First-principles data

According to SevenNet-0 (machine-learned potential), PtAuAg2 (P-6m2) has a lowest optical phonon at the zone centre (negative if imaginary) of 27.08 cm⁻¹. At the r2SCAN level, half-Heusler NbRuSb (biaxially strained by -3.6% in the (001) plane) shows a density of 9.297 g/cm³, a mean distance to the nearest neighbour of 2.639 Å, a shortest distance from Ru to its first shell of neighbours of 2.639 Å, a longest distance from Ru to its first shell of neighbours of 2.639 Å and a strain normal to the (001) plane of 3.737 %. According to HSE06, Pb<sub>4</sub>MgSe<sub>2</sub>Te<sub>3</sub> (R3m) has a calculated smallest direct gap of 1.025 eV. At the PET-OMat-S (machine-learned potential) level, Mg<sub>2</sub>Zn<sub>3</sub>CdSe<sub>6</sub> (P1) shows a bulk modulus of 49 GPa. According to r2SCAN, Li<sub>4</sub>Sr<sub>3</sub>SnSiN<sub>6</sub> (Cm) has a static dielectric constant of 21.2. At the LDA level, LaScPt2Zn (I-4m2) (-3% biaxial strain in the (001) plane) shows a density of states within about 0.2 eV of the Fermi level of 0.686 states/eV per atom. At the LDA level, Sr<sub>3</sub>PBr<sub>3</sub> (Pm-3m) shows a bulk modulus of 42 GPa. According to MACE-MPA-0 (machine-learned potential), MoCu (Pmma) (remark: without LO-TO splitting) has a highest zone-center phonon frequency of 207 cm-1. According to HSEsol, SrCaS4 (P2/c) has a transverse speed of sound in a polycrystal of 2.547 km/s and an elastic Debye temperature of 294.7 K. According to r2SCAN, In<sub>2</sub>GaAl<sub>2</sub>P<sub>5</sub> (I-4m2) (+1.5% shear, axes [110] and [001]) has an energy relative to the unstrained cell of 0.896 meV/atom and a shear stress of 0.854 GPa. At the PET-OMat-S (machine-learned potential) level, Ba<sub>4</sub>P<sub>2</sub>IBr (P2/m) shows a formation energy of -1.56 eV/atom. At the PBEsol level, RbInO<sub>2</sub> (R-3m) shows a formation energy of -1.60 eV/atom.